DFT results

Within optB86b-vdW, the (010) surface of Al5P2As2Sb (Cm) (4.0 Å film) is found to have an ionization potential of 5.7 eV.
The (001) surface of Ba2TaN3 (C2/c) (6.6 Å film) was studied in DFT-PBEsol, where its ionization potential equals 3.5 eV.
Within sX-LDA, an atomically thin sheet of ZrHf4Se8Te2 is found to have an ionization potential of 5.5 eV.
The (100) face of tetragonal AlIn2AsSb2 (I-4m2) (t_film = 8.8 Å) was studied in DFT-PBEsol, where its ionization potential equals 4.7 eV.